A Re dopant on an Al site in B3 AlP was studied in DD-RSH-CAM, where its nearest-neighbor Re-P distance (charge state -1) equals 2.31 angstrom and its Re off-site displacement, q = -1 equals 0.08 angstrom. A Re dopant on an Al site in ordered Ga0.25Al0.75P [#215] (ordered phase of the alloy) was studied in HSE06, where its nearest-neighbor Re-P distance (charge state +2) equals 2.30 angstrom, its Re off-site displacement, q = +2 equals 0.02 angstrom, its nearest-neighbor Re-P distance (charge state +1) equals 2.30 angstrom, its Re off-site displacement, q = +1 equals 0.01 angstrom, its nearest-neighbor Re-P distance (charge state 0) equals 2.30 angstrom and its Re off-site displacement, q = 0 equals 0.01 angstrom.